hexagonal YZrAs2 [P63/mmc, No. 194] | r2SCAN meta-GGA | net moment: 0.0 μB/atom
cubic SrHg3Ti4O12 [Im-3, No. 204] | r2SCAN meta-GGA | net moment: 0.0 μB/atom
triclinic Al2O2(TeO3) [P-1, No. 2] | r2SCAN meta-GGA | net moment: 0.0 μB/atom
tetragonal Pt4Sn [I4/m, No. 87] | r2SCAN meta-GGA | net moment: 0.0 μB/atom
monoclinic Fe3Pt5Al [C2, No. 5] | r2SCAN meta-GGA | net moment: 1.2 μB/atom
monoclinic Cs2Cd3S4 [C2, No. 5] | r2SCAN meta-GGA | net moment: 0.0 μB/atom
hexagonal Ba2SiO4 [P63, No. 173] | r2SCAN meta-GGA | net moment: 0.0 μB/atom
orthorhombic TiSi2AsPS2 [Pnma, No. 62] | r2SCAN meta-GGA | net moment: 0.0 μB/atom
Cr4ZrN5 [R-3m] | r2SCAN meta-GGA | net moment: 0.0 μB/atom
CaLuCuS3 [Pnma] | r2SCAN meta-GGA | net moment: 0.0 μB/atom
hexagonal TiNbB4 [P6/mmm, No. 191] | r2SCAN meta-GGA | net moment: 0.0 μB/atom
Zr2In [P63/mmc] | r2SCAN meta-GGA | net moment: 0.0 μB/atom
AgSc31Se32S16 [C2/m] | r²SCANh | net moment: 0.0 μB/atom
cubic U4Tc7Ge6 [Im-3m, No. 229] | r2SCAN meta-GGA | net moment: 0.2 μB/atom
orthorhombic LuYS3 [Pnma, No. 62] | r²SCAN+rVV10 | net moment: 0.0 μB/atom
orthorhombic HfTa2ON4 [Cmcm, No. 63] | HSE06 hybrid DFT | net moment: 0.0 μB/atom